Computed values

cubic MnMg<sub>3</sub>O<sub>4</sub> in Pm-3m | r²SCAN+rVV10 | net moment 0.00 μB/atom
Sr2CuCoSi2 in No. 115 | HSE12s | net moment 0.29 μB/atom